Simulation summary

lead osmium fluoride (PbOsF6) (No. 2)
functional: r²SCAN
mean Bader atomic volume of lead: 21.8 Å^3
mean Bader atomic volume of osmium: 12.1 Å^3
mean Bader atomic volume of fluorine: 15.1 Å^3

Ni4Pt3 intermetallic (No. 71)
functional: r²SCAN
remark: metallic, and in good metals electrons carry most of the heat
κ_e at 300 K (Wiedemann–Franz, PBEsol): 160 W/m-K
ratio of bulk to shear moduli (K/G): 2.41
longitudinal elastic wave velocity (v_l): 4.85 km s⁻¹
transverse elastic wave velocity v_t: 2.51 km s⁻¹
average sound velocity: 2.81 km s⁻¹
θ_D: 358 K
minimum lattice thermal conductivity: 1.0 W/m-K